Simulation summary

At the HSE06//r2SCAN+rVV10 level, the removal of one surface atom as GeBr(g) on Si<sub>0.5</sub>Ge<sub>0.5</sub>(100)-2×1 with one H per dimer atom, post-replacement of 4.9 H/nm² with Br (surface area of 1.23 nm² per cell) (remark: not checked against measurements; an upper bound; one random arrangement of the alloy) shows a lowest-energy removal cost among the sites examined, any ligands taken off the surface of 4.80 eV.

According to rev-vdW-DF2//r2SCAN+rVV10, the reaction Mo(C6H6)2 → C12H11Mo* + H* (by C-H scission) at a full inhibitor layer of acetic acid (bound by AcOH → C2H3O* + O* + ½ H2; 3.9 per nm²), less one molecule per cell, on bare Mo(110) surface (A = 1.54 nm² per cell) (remark: not checked against measurements; a spectator ligand has slipped on or left its metal; a structure isn't fully relaxed; the inhibitors move aside, over an unknown barrier) has a ΔE<sub>rxn</sub> (separated reactants → adsorbed products) of -1.47 eV.

At the HISS level, Al at the Si position (Al<sub>Si</sub>) in zircon-type HfSiO<sub>4</sub> (N↑ − N↓ equivalent to 2 μB at q = +1 and 1 μB at q = 0) (remark: the same atoms are lower as another defect; this method missed its lab check) shows a transition level ε(+/0) measured from the VBM of 0.77 eV and a transition level ε(+/0) measured down from the CBM of 7.43 eV.

At the PBEsol level, antisite disorder in NiSi (Pnma) (long-range order parameter S = 0.50, with 1 fully ordered and 0 fully disordered) (remark: the lattice partly rebuilt itself on relaxing; a cell changed shape, which a film might not allow) shows a N(E<sub>F</sub>) of 0.36 states/(eV atom) and a per-atom energy increase over the pristine crystal of 0.196 eV atom⁻¹.

According to harmonic transition-state theory on optB88-vdW//rev-vdW-DF2, the surface reaction TiF<sub>3</sub>_ad → TiF<sub>2</sub>_ad + F_ad on Si-precovered, Si-terminated C54-TiSi<sub>2</sub>(111) (8.8 Si_ad nm⁻²) (in-plane cell area 1.36 nm²) (remark: the same calculation in rev-vdW-DF2 missed its lab check on clean surfaces' barriers) has a log10(k<sub>f</sub>/s⁻¹) at 200 °C of 5.6, a log10(k<sub>f</sub>/s⁻¹) at 300 °C of 6.7, a log10(k<sub>f</sub>/s⁻¹) at 400 °C of 7.5 and a 300 °C reverse rate constant per site at unit coverages, log10(k/s⁻¹) of 6.9.

According to PBEsol, a single Ti adatom on two layers of pseudomorphic Ti on Ta(110) (remark: the added element's arrangement is assumed) has a d(ad–Ti), shortest, most stable site of 2.20 Å, a perpendicular height over the clean surface's highest atom, in the most favorable site of 1.83 Å and an adatom local spin magnetic moment, magnitude, by Hirshfeld analysis at the energetically most favorable site of 1.06 μ_B.

According to r2SCAN+rVV10, the etch step (*O)2Si(OH)2 + HCOOH(g) → (*O)Si(OCHO)(OH)2 + *OH (HCOOH breaking the Si-O back bond) on α-quartz SiO<sub>2</sub>(0001) surface with 9.7 geminal OH groups per nm² (simulation cell of 1.44 nm²) (remark: charges from the smooth valence density) has an AIM atomic charge of the reacting Si at the TS geometry of 3.21 e and an AIM atomic charge of the reacting H at the TS geometry of 0.68 e.

At the PBE0-D3(BJ) on r2SCAN+rVV10 geometries level, the reaction Si-O + HCl → Si-Cl + H-O of one molecule with one Si-O bond in amorphous SiO<sub>2</sub> (OH/Si = 1/6, modeled as Si<sub>36</sub>O<sub>75</sub>H<sub>6</sub>) (one site chosen for a low-lying TS, d(Si–O) = 1.64 Å, ∠Si–O–Si = 125°, 4 O on the attacked Si, 2 Si on the leaving O) (remark: not checked against measurements; the glass is a bond-switching model) shows a ΔE(free molecule + empty glass → pre-reaction complex) of -0.43 eV.

At the r2SCAN level, the Ga-F pair (Ga<sub>Al</sub>–F<sub>O</sub>) in sapphire (Al<sub>2</sub>O<sub>3</sub>) (charge +1, atom: Ga with 5 O at 1.84 to 2.05 Å and 1 F at 2.27 Å, part of the defect) shows a ground-state Bader charge of Ga of 1.97 e.

At the r2SCAN level, S substituting for Al at the coincidence interface of RuAl(110) with Ti(0001) (most stable site, one solute atom per 1.26 nm², matched at 10:18 surface cells, rotated by 5.3°, Ti strained by -2.2% and -4.2%) (remark: an idealized interface, with no sites tried inside the Ti) shows a shortest S-Ru distance from the solute of 2.29 Å, a shortest S-Ti distance from the solute of 2.45 Å, a shortest S-Al distance from the solute of 2.86 Å, a Hirshfeld magnetic moment of the S solute of 0.00 μ_B and a Voronoi polyhedral volume of the S solute atom of 12.7 Å³.

At the PBE0-D3(BJ) level, gaseous ZrCl3(OEt) shows a dipole moment μ of 3.71 D, an orbital energy of the HOMO of -9.05 eV, a calculated HOMO-LUMO energy gap of 7.25 eV, a zero-point vibrational energy of 194.1 kJ/mol, a standard molar entropy at 298 K of 446 J/(mol K) and a harmonic vibrational frequency of the most intense IR band of 1186 cm^-1.

At the ωB97M-V/SMD//B3LYP-D4 level, the silicon nitride cluster model Si(NH<sub>2</sub>)<sub>3</sub>-NHSi(NH<sub>2</sub>)<sub>3</sub> at the first transition state of its H<sub>3</sub>PO<sub>4</sub>-facilitated Si–N hydrolysis in water (3 further explicit waters, etchant at 1 mol/L, associative path; at this point: Si-O forms) shows a Si-N WBO (bond to leaving group) of 0.75, a central Si atomic charge (IAO) of 1.73 e, a leaving-nitrogen IAO charge of -1.20 e and a Wiberg bond index (WBI) for the incipient Si–O bond of 0.19.

At the BEEF-vdW on rescaled rev-vdW-DF2 geometries level, diffusion of subsurface H toward the Al/Ni-terminated NiAl(110) surface (1.4 H atoms/nm², from the lowest-energy site at a depth of 2.15–4.3 Å to the lowest-energy site within 2.15 Å below the surface) (remark: not checked against measurements) shows an overall barrier height excluding zero-point energy of 0.37 eV.

According to RPBE//rev-vdW-DF2, CH<sub>3</sub>CH(CH<sub>3</sub>)OH on the (0001) surface of ruthenium (remark: the same calculation in rev-vdW-DF2 missed its lab check) has a chemisorption or physisorption energy (negative if bound) of -0.02 eV and a formation energy relative to CH<sub>4</sub>(g), H<sub>2</sub>O(g) and H<sub>2</sub>(g) of 2.57 eV.

At the r2SCAN on HSE06 geometries level, N on O's site in bixbyite In2O3 (Ia-3) (charge 0, spin 1/2, about C1 symmetry, nucleus: In with 5 O at 2.10 to 2.21 Å and 1 N at 2.48 Å, 2.48 Å from the atom with the most spin) shows a NQCC of ¹¹⁵In of -107 MHz and a Voronoi spin population of the atom of 0.015 electrons.

According to RPBE//rev-vdW-DF2, the reaction IrH(CO)4(g) + 4 O3(g) → Ir(s) + 4 CO2(g) + 1/2 H2(g) + 4 O2(g) (remark: this method missed its lab check, putting depositions too far uphill) has a ΔE<sub>el</sub> for the reaction of -15.56 eV, a reaction free energy ΔG(T = 200 °C, p<sub>i</sub> = 1 bar for each gas) of -17.39 eV, a reaction free energy ΔG(T = 300 °C, p<sub>i</sub> = 1 bar for each gas) of -17.79 eV and a reaction free energy ΔG(T = 400 °C, p<sub>i</sub> = 1 bar for each gas) of -18.18 eV.

According to ωB97M-V//r2SCAN+rVV10, the reaction AlCl* + F* + SiCl4(g) → AlCl2* + SiFCl3(g) at a top Al atom (originally bonded to 4 F and 2 O) on AlOF in amorphous form (rebuilt surface, 1.39 nm² simulation cell) (remark: not checked against measurements; a state may be metastable; one site of one small amorphous model) has a reaction energy of ligand uptake of -0.12 eV.

At the r2SCAN+rVV10 level, Sb_2 adsorbed on a 2D h-BN monolayer (lowest-energy structure found, unreacted with the surface) (remark: this method missed its lab check) shows an E<sub>b</sub>/n relative to isolated adatoms (positive = attractive) of 1.41 eV, a dissociation energy for loss of one atom as an isolated adatom of 2.82 eV and a cohesive energy per atom of the adsorbed cluster, including its bonding to the surface, vs. free atoms (positive = bound) of 1.57 eV.

At the HSE06 level, N at the O position (N<sub>O</sub>) in β-Ga<sub>2</sub>O<sub>3</sub> (at the O site with 3 Ga neighbors (average distance 1.91 Å), spin moment 0 μB in the +3 charge state and 1 μB in the +2 charge state, with the +3 charge state in a metastable structure) (remark: one charge is never the lowest (negative U); a lower electronic state was found; such values missed their lab check) shows a free-to-bound emission linewidth at 0 K (electron capture in charge state +3) of 0.60 eV.

At the r2SCAN+rVV10 level, a free-standing (101) film of 6 cation layers cut from tetragonal (P42/nmc) Hf0.5Zr0.5O2 (indexed on a 3.6 × 3.6 × 5.2 Å cell, Hf and Zr in alternate planes, bare, doped with 2 N for O and 1 O vacancy per 45 Å² cell, dopants in the middle layers) (remark: not checked against measurements; the doped film is only metastable) shows a ΔE<sub>sol</sub> (reactant NH<sub>3</sub>, product H<sub>2</sub>O) of 3.003 eV per N and an absolute value of the change in the vacuum potential jump on dopant incorporation of 0.51 eV.

According to ωB97M-V//ωB97X-D3(BJ), the gas-phase dissociative electron attachment e⁻ + WF6(SMe2) → WF6⁻ + Me2S (remark: not checked against measurements) has a thermodynamic energy threshold E<sub>thr</sub> at 0 K of -3.05 eV.

According to LAK on r2SCAN geometries, a Zn atom (bonded to 4 O; 3.82 Å from the defect) at interstitial H (charge -1; as a hydroxyl; nearest metals Ga at 2.5 Å, Zn at 2.7 Å, In at 2.8 Å, Ga at 3.4 Å and Zn at 3.6 Å) in amorphous InGaZnO_x (In/Ga/Zn molar ratio 1/1/4) (remark: such values missed their lab check; a learned potential made the glass; metals trap two of the electrons, and in HSE06 such forms are almost never as stable as charge +1; includes a lasting rearrangement of the glass; the sign means little, as η is near 1) has a QCC C_Q for Zn-67 of 25.7 MHz.

According to ωB97M-V//ωB97X-D3(BJ), the gas-phase dissociation Y(SH)3⁺ → Y(SH)2 + SH⁺ (remark: not checked against measurements) has a dissociation energy D_0 of 5.71 eV.

At the r2SCAN+rVV10 level, rock-salt GaN co-doped with 6.25 at.% Zn and 2.08 at.% Mo (cation basis) (fully relaxed, single Ga<sub>44</sub>Zn<sub>3</sub>MoN<sub>48</sub> SQS) shows an ECN of Ga of 5.9, a mean bond length around Ga of 2.104 Å, an ECN of Zn of 5.9, a mean bond length around Zn of 2.179 Å, an ECN of Mo of 4.7 and a mean bond length around Mo of 1.974 Å.